DFT results

compound; space group; theory; result
Ag3Cl8Mn2; C2/m, #12; r2SCAN+U+rVV10; "volume magnetization μ_0M 0.36 T; spin polarization ratio at the Fermi level 100 %"
Ag2Fe2Cl7; P21; r2SCAN+U+rVV10; volume magnetization μ_0M 0.044 T
Co3Cr8NiS16; Pmm2, #25; r2SCAN; volume magnetization μ_0M 0.31 T
AmBaLaO5Zn; Fmmm, #69; r2SCAN; volume magnetization μ_0M 0.52 T
KCu2(SO4)2(OH)2; C2/m; r2SCAN; volume magnetization μ_0M 0.060 T
monoclinic double perovskite CoFeLa2O6; -; r2SCAN+U; volume magnetization μ_0M 0.50 T
CuF12K6; R-3, #148; r2SCAN; volume magnetization μ_0M 0.17 T
Cs2AcPu3O12; P-1; r2SCAN; volume magnetization μ_0M 0.11 T
FeLa4Zn3; P4/mmm, #123; r2SCAN; "volume magnetization μ_0M 0.13 T; spin polarization ratio at the Fermi level -14 %"
As6Rh7Yb4; Im-3m, #229; r2SCAN; volume magnetization μ_0M 0.066 T
ZrTi2Cu; Immm; r2SCAN; "volume magnetization μ_0M 0.29 T; spin polarization ratio at the Fermi level 3 %"
Pu3Rb4S8U; R-3m, #166; r2SCAN+rVV10; volume magnetization μ_0M 0.46 T
Rb3Y3USe8; R-3m; r2SCAN+rVV10; volume magnetization μ_0M 0.048 T
Ag3Br2Cl6Mn; P-1, #2; r2SCAN+U+rVV10; "volume magnetization μ_0M 0.15 T; spin polarization ratio at the Fermi level 21 %"
CrMnRuSi; I-4m2, #119; r2SCAN; "volume magnetization μ_0M 0.18 T; spin polarization ratio at the Fermi level -39 %"
barium cuprate (BaCuO2); P6_3/mmc, #194; r2SCAN; volume magnetization μ_0M 0.13 T
CdNp3Rb2S8; Cm, #8; r2SCAN+rVV10; volume magnetization μ_0M 0.24 T
Cu2F8La; C2, #5; r2SCAN; "volume magnetization μ_0M 0.25 T; spin polarization ratio at the Fermi level -100 %"
Li3NaS6U2; C2/m, #12; r2SCAN; volume magnetization μ_0M 0.19 T
FeIKO6; P312, #149; r2SCAN; volume magnetization μ_0M 0.18 T
BaFeH6Rb; F-43m, #216; r2SCAN; volume magnetization μ_0M 0.090 T
Cd2CeK3O6; C2/m, #12; r2SCAN; volume magnetization μ_0M 0.062 T
F11PuZr2; Ibam, #72; r2SCAN; volume magnetization μ_0M 0.27 T
CeHTe; P6_3/mmc, #194; r2SCAN; volume magnetization μ_0M 0.17 T